- CsAu2 (space group Immm): r2SCAN, from the optical spectrum free-carrier plasma energy 4.20 eV
- AuGaI4 (space group I-4): r²SCAN volumetric mass density 5.37 g/cm³, atomisation energy per atom 2.27 eV per atom
- GePO3N (space group P1, No. 1): r²SCAN volumetric mass density 3.26 g/cm³, energy above the lowest-energy combination of other phases 86 meV per atom, atomisation energy per atom 4.97 eV per atom
- Y5GeS4 (space group I4/m, No. 87): PBEsol cell volume per atom 21.2 Å3/atom
- terbium nickel silicide (TbNiSi2) (space group Cmcm, No. 63): phonons alone in r2SCAN, at 300 K r2SCAN electron mean free path at 300 K 8.3 nm
- chalcopyrite CuBTe2: HSE06 calculated smallest direct gap 1.89 eV, calculated electronic band gap E_g with SOC included 1.59 eV
- cesium rubidium bismuth telluride (Cs2RbBiTe3) (space group P213, No. 198): HSE06 calculated smallest direct gap 2.13 eV, calculated electronic band gap E_g with SOC included 1.70 eV
- bismuth sulfide (Bi2S3) (space group P21/m, No. 11): HSE06 HSE06 electron DOS mass 0.88 m₀, electron complexity factor (HSE06) 3.6, m_e* (HSE06, lightest direction) 0.20 m₀, m_e* (HSE06, heaviest direction) 3.80 m₀, HSE06 minimum direct CB1–CB2 splitting near the CBM 0.30 eV, assured HSE06 conduction-band complexity factor 3.6
- cesium copper tantalum selenide (Cs2CuTaSe4) (space group Fddd, No. 70): HSE06 calculated smallest direct gap 3.20 eV
- LiTiRu2 intermetallic (space group Fm-3m, No. 225): r²SCAN volumetric mass density 8.03 g/cm³, N(E_F) 0.709 per eV per atom
- Ca2OBr2 (space group P21/c, No. 14): r²SCAN volumetric mass density 3.44 g/cm³, energy above the lowest-energy combination of other phases 22 meV per atom, atomisation energy per atom 4.59 eV per atom
- Cd2Te3O8 (space group P1, No. 1): r²SCAN G 17 GPa, modulus of elasticity in tension 43 GPa